{"compound": "AlGa2NAs2", "space_group": "No. 119", "method": "DFT-PBE", "lowest q = 0 optical phonon frequency ν_opt (minus sign if imaginary) [cm^-1]": 83.33}